Simulation summary

[PBEsol+SOC] vanadium(IV) oxide(R) (remark: doubtful: it includes the strain energy of another functional's geometry): energy relative to the fluorite structure = -299.6 meV/atom